Calculated properties

SevenNet-0 (machine-learned potential) predicts that the (010) surface of Cs2AgCuO4 in Amm2 (5.2 Å film) has a surface energy γ of 0.13 J/m^2.

PBEsol predicts that the (100) monoclinic BaZnP surface in C2/m (11.4-Å-thick slab) has a surface energy γ of 0.71 J/m^2.

HSE06 predicts that the (110) tetragonal Mn3Co5Ni2 surface in P4/mmm (3.4-Å-thick slab) (remark: not the ground state; doubtful: it includes the strain energy of another functional's geometry) has a surface energy γ of 1.10 J/m^2.

MACE-MPA-0 (machine-learned potential) predicts that the (010) orthorhombic BaMgSi surface in Pnma (9.5-Å-thick slab) has a surface energy γ of 0.68 J/m^2.

PBEsol predicts that the (10-10) surface of Ni7Cu2 in P-62m (17.6 Å film) has a surface energy γ of 2.05 J/m^2.

LDA gives the (110) surface of MgCdSSe in P4/mmm (16.3 Å film) (remark: doubtful: it includes the strain energy of another functional's geometry) a surface energy γ of 0.39 J/m^2.

SevenNet-0 (machine-learned potential) gives the (010) monoclinic iron(II) niobate surface in C2/m (5.6-Å-thick slab) a surface energy γ of 0.71 J/m^2.

r²SCAN predicts that the (010) surface of HgZn3Te4 in Cm (4.4 Å film) has a surface energy γ of 0.21 J/m^2.